DFT results

Calculations on a substitutional hafnium impurity at the zirconium site (Hf_Zr) in zirconium tungstate [Pmn2₁, no. 31] (1 in 4) with BLYP (remark: doubtful: it includes the strain energy of another functional's geometry) yield an energy of substitution of -0.3 eV.

Calculations on the (010) CuYSTe surface [P2₁/c, no. 14] (11.0 Å film) with HSE06 yield a valence band maximum below the vacuum level of 5.6 eV.

With HSE06, we obtain for ordered LiTiPtAl₀.₂₅Ga₀.₇₅ [I4mm, no. 107] a density of states within about 0.4 eV of the Fermi energy of 0.313 states/eV per atom.

Calculations on ordered K₀.₅Na₀.₅Li₂AgI₄ [Cm, no. 8] with HSE06 yield a directionally averaged hole effective mass (harmonic mean) of 1.521 m₀, an arithmetic mean of the Voigt and Reuss shear moduli of 3.29 GPa, a modulus of elasticity (Hill average) of 9.19 GPa, an ω_max(Γ) of the simulation cell of 302.2 cm^-1, a mixing energy relative to NaLi₂AgI₄ and KLi₂AgI₄ in the Aem2 structure of 3.179 meV atom⁻¹ and a polycrystalline Poisson's ratio ν (Hill average) of 0.396.

Calculations on Cu₅Mg [C2/m, no. 12] with PBEsol yield a volume per atom of 12 Å3/atom.

With PBEsol, we obtain for the (001) CmAs surface [Fm-3m, no. 225] (5.8 Å film) a magnetization M of 3.5 μB per atom.

Calculations on the (11-20) silver aluminum selenide surface [R-3m, no. 166] (3.7 Å film) with HSE06 yield a surface energy σ of 0.1 J/m².

Experimentally, undoped Tl3AsSe3 (R3m) has a band gap of 1.3 eV. Calculations on a neutral selenium self-interstitial (Seᵢ) in thallium arsenic selenide [R3m, no. 160] (28-atom cell) with HSE06@PBE yield a computed largest eigenvalue gap in the neighborhood of the Fermi level of 1.325 eV and a computed gap between the highest occupied and lowest unoccupied levels of 1.325 eV.